formula, case, theory, remark, result
[Mn(H2O)6]³⁺(aq) + C2H4O7P2⁴⁻(aq) ⇌ [Mn(C2H5O7P2)(OH)(H2O)3]⁻(aq) + 2 H2O, "ligand, in any protonation state: 1-hydroxyethane-1,1-diphosphonate", r2SCAN-D4/SMD//B3LYP-D4 with 12 explicit outer waters, the same calculation in ωB97M-V/SMD missed its lab check; the method's mean absolute error on like measurements is 2.9 log units, log₁₀ K_bind (25 °C) 27.5
reaction [Ce(H2O)8]³⁺ + CO3²⁻ ⇌ [Ce(CO3)(H2O)7]⁺ + H2O in aqueous solution, "ligand, in any protonation state: carbonate", PBE0-D3(BJ)/SMD//B3LYP-D4 with no outer waters, the same calculation in ωB97M-V/SMD missed its lab check; the method's mean absolute error on like measurements is 10.0 log units, log₁₀ K_bind (25 °C) 18.0
binding of the H2PO4⁻ anion to [Ba(H2O)9]²⁺ yielding [Ba(H2PO4)(H2O)7]⁺ + 2 H2O in water, "ligand, in any protonation state: phosphate", r2SCAN-D4/SMD//B3LYP-D4 with 12 explicit outer waters, the same calculation in ωB97M-V/SMD missed its lab check; the method's mean absolute error on like measurements is 2.9 log units, log₁₀ K_bind (25 °C) -2.7
formation of [Pb(H2PO4)2(H2O)3] from [Pb(H2PO4)(H2O)4]⁺ and H2PO4⁻ in aqueous solution with loss of H2O, "ligand, in any protonation state: phosphate", DLPNO-CCSD(T)/CBS//B3LYP-D4 plus ωB97M-V/SMD solvation with no outer waters, the same calculation in ωB97M-V/SMD missed its lab check; the method's mean absolute error on like measurements is 9.5 log units, log₁₀ K_bind (25 °C) 6.9
complex formation equilibrium [Ti(H2O)6]³⁺ + C4H4O6²⁻ ⇄ [Ti(C4H4O6)(H2O)4]⁺ + 2 H2O in aqueous medium, "ligand, in any protonation state: L-tartrate", ωB97M-V/SMD//B3LYP-D4 with 12 explicit outer waters, this method missed its lab check; the method's mean absolute error on like measurements is 2.5 log units, log₁₀ K_bind (25 °C) 7.9; standard Gibbs free energy change for the reaction at 25 °C -45.2 kJ mol⁻¹
ligand-exchange equilibrium [Mn(C2H8N2)(H2O)4]²⁺ + C2H8N2 ⇌ [Mn(C2H8N2)2(H2O)2]²⁺ + 2 H2O in water, "ligand, in any protonation state: ethylenediamine", r2SCAN-D4/SMD//B3LYP-D4 with 12 explicit outer waters, the same calculation in ωB97M-V/SMD missed its lab check; the method's mean absolute error on like measurements is 2.9 log units; a structure keeps a stray imaginary mode, log₁₀ K_bind (25 °C) 4.6
ligand-exchange equilibrium [Fe(C2H7NO)(H2O)4]²⁺ + C2H7NO ⇌ [Fe(C2H7NO)2(H2O)2]²⁺ + 2 H2O in water, "ligand, in any protonation state: ethanolamine", r2SCAN-D4/SMD//B3LYP-D4 with no outer waters, the same calculation in ωB97M-V/SMD missed its lab check; the method's mean absolute error on like measurements is 10.1 log units, log₁₀ K_bind (25 °C) 4.6
equilibrium [CeF4(H2O)3]⁻ + F⁻ ⇌ [CeF5]²⁻ + 3 H2O in aqueous solution, -, PBE0-D3(BJ)/SMD//B3LYP-D4 with no outer waters, the same calculation in ωB97M-V/SMD missed its lab check; the method's mean absolute error on like measurements is 10.0 log units, log₁₀ K_bind (25 °C) 12.4
ligand-exchange equilibrium [Ru(C2H7NO)(H2O)4]²⁺ + C2H7NO ⇌ [Ru(C2H7NO)2(H2O)2]²⁺ + 2 H2O in water, "ligand, in any protonation state: ethanolamine", ωB97M-V/SMD//B3LYP-D4 with no outer waters, this method missed its lab check; the method's mean absolute error on like measurements is 9.3 log units, log₁₀ K_bind (25 °C) 11.4; standard Gibbs free energy change for the reaction at 25 °C -65.3 kJ mol⁻¹
aqueous-phase complex formation step [GeF(H2O)2]⁺ + F⁻ ⇄ [GeF2(H2O)] + H2O, -, r2SCAN-D4/SMD//B3LYP-D4 with 12 explicit outer waters, the same calculation in ωB97M-V/SMD missed its lab check; the method's mean absolute error on like measurements is 2.9 log units, log₁₀ K_bind (25 °C) 4.7
[SnCl(H2O)3]⁺(aq) + Cl⁻(aq) ⇌ [SnCl2(H2O)](aq) + 2 H2O, -, LC-ωPBE-D3(BJ)/SMD//B3LYP-D4 with no outer waters, the same calculation in ωB97M-V/SMD missed its lab check; the method's mean absolute error on like measurements is 10.4 log units, log₁₀ K_bind (25 °C) 11.1
the aqueous equilibrium [CuI(H2O)4]⁺ + I⁻ ⇌ [CuI2(H2O)3] + H2O, -, ωB97M-V/C-PCM//B3LYP-D4 with no outer waters, the same calculation in ωB97M-V/SMD missed its lab check, log₁₀ K_bind (25 °C) 4.9
aqueous equilibrium [Cd(SO4)(H2O)5] + SO4²⁻ ⇌ [Cd(SO4)2(H2O)4]²⁻ + H2O, "ligand, in any protonation state: sulfate", LC-ωPBE-D3(BJ)/SMD//B3LYP-D4 with no outer waters, the same calculation in ωB97M-V/SMD missed its lab check; the method's mean absolute error on like measurements is 10.4 log units, log₁₀ K_bind (25 °C) 6.5
aqueous complexation of the [Sn(CH3N5)(OH)(H2O)2]⁺ cation by the CH2N5⁻ anion to produce [Sn(CH2N5)(CH3N5)(OH)] + 2 H2O, "ligand, in any protonation state: 5-aminotetrazolate", ωB97M-V/SMD//B3LYP-D4 with no outer waters, this method missed its lab check; the method's mean absolute error on like measurements is 9.3 log units, log₁₀ K_bind (25 °C) 5.8; standard Gibbs free energy change for the reaction at 25 °C -33.3 kJ mol⁻¹
the aqueous equilibrium [Ti(H2O)6]³⁺ + C2H4O7P2⁴⁻ ⇌ [Ti(C2H5O7P2)(OH)(H2O)3]⁻ + 2 H2O, "ligand, in any protonation state: 1-hydroxyethane-1,1-diphosphonate", r2SCAN-D4/SMD//B3LYP-D4 with no outer waters, the same calculation in ωB97M-V/SMD missed its lab check; the method's mean absolute error on like measurements is 10.1 log units, log₁₀ K_bind (25 °C) 52.6
reaction of [Ba(H2O)9]²⁺ with H3SiO4⁻ in water to give [Ba(H3SiO4)(H2O)8]⁺ and H2O, "ligand, in any protonation state: silicate", PBE0-D3(BJ)/SMD//B3LYP-D4 with no outer waters, the same calculation in ωB97M-V/SMD missed its lab check; the method's mean absolute error on like measurements is 10.0 log units, log₁₀ K_bind (25 °C) 4.7
complex formation equilibrium [Ga(H2O)6]³⁺ + C8H4O4²⁻ ⇄ [Ga(C8H4O4)(H2O)4]⁺ + 2 H2O in aqueous medium, "ligand, in any protonation state: phthalate", LC-ωPBE-D3(BJ)/SMD//B3LYP-D4 with no outer waters, the same calculation in ωB97M-V/SMD missed its lab check; the method's mean absolute error on like measurements is 10.4 log units, log₁₀ K_bind (25 °C) 21.8
complex formation equilibrium [Fe(H2O)6]³⁺ + C4H2O4²⁻ ⇄ [Fe(C4H2O4)(H2O)4]⁺ + 2 H2O in aqueous medium, "ligand, in any protonation state: maleate", r2SCAN-D4/SMD//B3LYP-D4 with 12 explicit outer waters, the same calculation in ωB97M-V/SMD missed its lab check; the method's mean absolute error on like measurements is 2.9 log units, log₁₀ K_bind (25 °C) 9.2
ligand-exchange equilibrium [Ce(H2O)8]³⁺ + C9H6NO⁻ ⇄ [Ce(C9H6NO)(H2O)6]²⁺ + 2 H2O in aqueous medium, "ligand, in any protonation state: 8-hydroxyquinolinate", ωB97M-V/SMD//B3LYP-D4 with no outer waters, this method missed its lab check; the method's mean absolute error on like measurements is 9.3 log units, log₁₀ K_bind (25 °C) 13.8; standard Gibbs free energy change for the reaction at 25 °C -78.9 kJ mol⁻¹
the aqueous equilibrium [Rh(H2O)6]³⁺ + C3H4N2 ⇌ [Rh(C3H4N2)(H2O)5]³⁺ + H2O, "ligand, in any protonation state: pyrazole", ωB97M-V/SMD//B3LYP-D4 with 12 explicit outer waters plus a DLPNO-CCSD(T) correction found without them, the same calculation in ωB97M-V/SMD missed its lab check; the method's mean absolute error on like measurements is 2.3 log units, log₁₀ K_bind (25 °C) 12.1
complex formation equilibrium [Ce(H2O)8]³⁺ + C2H6O7P2²⁻ ⇄ [Ce(C2H6O7P2)(H2O)6]⁺ + 2 H2O in aqueous medium, "ligand, in any protonation state: 1-hydroxyethane-1,1-diphosphonate", ωB97M-V/SMD//B3LYP-D4 with 12 explicit outer waters, this method missed its lab check; the method's mean absolute error on like measurements is 2.5 log units, log₁₀ K_bind (25 °C) 10.6; standard Gibbs free energy change for the reaction at 25 °C -60.6 kJ mol⁻¹
complex formation equilibrium [Ir(H2O)6]³⁺ + C2O4²⁻ ⇄ [Ir(C2O4)(H2O)4]⁺ + 2 H2O in aqueous medium, "ligand, in any protonation state: oxalate", DLPNO-CCSD(T)/CBS//B3LYP-D4 plus ωB97M-V/SMD solvation with no outer waters, the same calculation in ωB97M-V/SMD missed its lab check; the method's mean absolute error on like measurements is 9.5 log units, log₁₀ K_bind (25 °C) 31.2
the aqueous equilibrium [La(C6H4O2)(H2O)7]⁺ + C6H4O2²⁻ ⇌ [La(C6H4O2)2(H2O)5]⁻ + 2 H2O, "ligand, in any protonation state: catecholate", ωB97M-V/C-PCM//B3LYP-D4 with no outer waters, the same calculation in ωB97M-V/SMD missed its lab check, log₁₀ K_bind (25 °C) 26.3
aqueous-phase complex formation equilibrium [Ce(H2O)8]³⁺ + C2H3O3⁻ ⇄ [Ce(C2H3O3)(H2O)7]²⁺ + H2O, "ligand, in any protonation state: glycolate", ωB97M-V/SMD//B3LYP-D4 with 12 explicit outer waters, this method missed its lab check; the method's mean absolute error on like measurements is 2.5 log units, log₁₀ K_bind (25 °C) 2.7; standard Gibbs free energy change for the reaction at 25 °C -15.2 kJ mol⁻¹